| compound | symmetry | theory | result |
|---|---|---|---|
| γ-InSe | - | the study of doping limits (r²SCAN+rVV10, against HSE06's band edges) | p-type Fermi level limit above E$_{v}$ -0.38 eV |
| InGaSnO$_{5}$ | Pnma | the study of doping limits (r²SCAN, against HSE06's band edges) | p-type Fermi level limit above E$_{v}$ 2.57 eV; n-type dopability limit below the conduction-band minimum (CBM) -0.48 eV |
| Ga$_{2}$SiTe | P$\bar{4}$m2 | the study of doping limits (r²SCAN, against HSE06's band edges) | p-type Fermi level limit above E$_{v}$ 0.19 eV; n-type dopability limit below the conduction-band minimum (CBM) -0.18 eV; max(n-type doping limit below CBM, p-type doping limit above VBM) 0.19 eV |
| ZnGaON | Pca2$_{1}$ | the study of doping limits (r²SCAN+rVV10, against HSE06's band edges) | p-type Fermi level limit above E$_{v}$ 1.84 eV; n-type dopability limit below the conduction-band minimum (CBM) -0.33 eV |
| ilmenite-type CaSnO$_{3}$ | - | the study of doping limits (r²SCAN, against HSE06's band edges) | p-type Fermi level limit above E$_{v}$ 1.72 eV; n-type dopability limit below the conduction-band minimum (CBM) 0.14 eV |
| CdSnSbP | I2$_{1}$2$_{1}$2$_{1}$ | the study of doping limits (r²SCAN+rVV10, against HSE06's band edges) | p-type Fermi level limit above E$_{v}$ -0.12 eV; n-type dopability limit below the conduction-band minimum (CBM) -0.48 eV |
| Ag2HgSnTe2S2 | P1 | the study of doping limits (r²SCAN+rVV10, against HSE06's band edges) | p-type Fermi level limit above E$_{v}$ 0.20 eV; n-type dopability limit below the conduction-band minimum (CBM) 0.03 eV |
| Cd$_{2}$ZnO$_{3}$ | Cmc2$_{1}$ | the study of doping limits (r²SCAN, against HSE06's band edges) | p-type Fermi level limit above E$_{v}$ 0.29 eV; n-type dopability limit below the conduction-band minimum (CBM) -2.15 eV; doping limit (lesser of n-type and p-type) -2.15 eV |
| RbSb$_{2}$Se$_{4}$ | P$\bar{1}$ | the study of doping limits (r²SCAN+rVV10, against HSE06's band edges) | p-type Fermi level limit above E$_{v}$ -0.24 eV |
| MgAg2SiTe4 | I-4 | the study of doping limits (r²SCAN+rVV10, against HSE06's band edges) | p-type Fermi level limit above E$_{v}$ 0.27 eV; n-type dopability limit below the conduction-band minimum (CBM) 0.93 eV |
| Cu$_{2}$CdIn$_{2}$Se$_{5}$ | C222$_{1}$ | the study of doping limits (r²SCAN, against HSE06's band edges) | p-type Fermi level limit above E$_{v}$ 0.21 eV; n-type dopability limit below the conduction-band minimum (CBM) -0.18 eV |
| Zn$_{3}$Al$_{2}$Te$_{6}$ | C2 | the study of doping limits (r²SCAN, against HSE06's band edges) | p-type Fermi level limit above E$_{v}$ 0.35 eV; n-type dopability limit below the conduction-band minimum (CBM) 0.775 eV |
| Zn3Mo2O9 | P21/m | the study of doping limits (r²SCAN, against HSE06's band edges) | p-type Fermi level limit above E$_{v}$ 1.13 eV |
| GeSiSe$_{3}$ | P2$_{1}$/c | the study of doping limits (r²SCAN+rVV10, against HSE06's band edges) | p-type Fermi level limit above E$_{v}$ 0.28 eV |
| CuGePS | Pca2$_{1}$ | the study of doping limits (r²SCAN, against HSE06's band edges) | p-type Fermi level limit above E$_{v}$ -0.52 eV; n-type dopability limit below the conduction-band minimum (CBM) 0.15 eV; doping limit (lesser of n-type and p-type) -0.52 eV |
| inverse spinel Zn$_{2}$SnO$_{4}$ | P4$_{1}$22 | the study of doping limits (r²SCAN, against HSE06's band edges) | p-type Fermi level limit above E$_{v}$ 1.63 eV; n-type dopability limit below the conduction-band minimum (CBM) -0.68 eV |